Computed values

hydroxyl-covered anatase TiO2(001) with a terminal OH density of 4.7 × 10¹⁴ cm⁻², surface Ti atom (bonded to 5 O, and to F of the adsorbate; 1.3 Å below the adsorbate-free surface's top heavy atom; one of 2 alike) beside reacted F2 (split into 2 × F (on Ti)), adsorbed at an areal density of 0.78/nm² by r2SCAN ΔSCF on r2SCAN+rVV10 geometries (remark: its lab check passed, but had no case like this; the real surface's full reconstruction is left out; other products may be lower; less sure for a transition metal in a compound) => core-level Ti 2p3/2 binding-energy shift (relative to the substrate's own line) 0.02 eV, initial-state part of the Ti 2p3/2 shift (relative to the substrate's own line) -0.37 eV, final-state (screening) part of the Ti 2p3/2 shift (relative to the substrate's own line) 0.39 eV
(111)-oriented TiN with one NH on every N site of the next growth layer, surface Ti atom (bonded to 3 N, and to 2 O of the adsorbate; 0.9 Å above the adsorbate-free surface's top heavy atom) beside intact adsorbed RuO4, adsorbed at an areal density of 1.08/nm² by RPBE ΔSCF on r2SCAN+rVV10 geometries (remark: its lab check passed, but had no case like this; an idealized termination; a bond of the surface opens) => core-level Ti 2p3/2 binding-energy shift (relative to the substrate's own line) 0.80 eV
bare C54-TiSi2(001), surface Ti atom (bonded to 7 Si, and to O of the adsorbate; level with the adsorbate-free surface's top heavy atom; one of 2 alike) beside intact adsorbed Mo(CO)6, coverage 0.64 per nm² by r2SCAN ΔSCF on r2SCAN+rVV10 geometries (remark: its lab check passed, but had no case like this; the thin slab distorts; the surface is metastable, as it has a lower form; at best metastable, as a reacted form is lower) => core-level Ti 2p3/2 binding-energy shift (relative to the substrate's own line) 0.67 eV, initial-state part of the Ti 2p3/2 shift (relative to the substrate's own line) 1.02 eV, final-state (screening) part of the Ti 2p3/2 shift (relative to the substrate's own line) -0.35 eV